crystal, space group, method, result
NbRb3Po4, I-43m, r2SCAN+rVV10, valence-band separation E_v1 − E_v2 0.00 eV
Pd6ZrMg5, Immm, r²SCAN, "ε″ (interband, 0.5 eV) 83; ε″ (interband, 0.75 eV) 65; ε″ (interband, 1 eV) 38; ε″ (interband, 1.25 eV) 30; ε″ (interband, 1.5 eV) 20; ε″ (interband, 2 eV) 14"
Bi5AuCa6, Cmmm, r2SCAN+rVV10, small-sphere absorption in water over the 400–700 nm range 31 μm²/μm³; small-sphere absorption in water over the 700–1350 nm range 6.3 μm²/μm³
Tl2HgPdF6, Fm-3m, r²SCAN, calculated bandgap energy 0.72 eV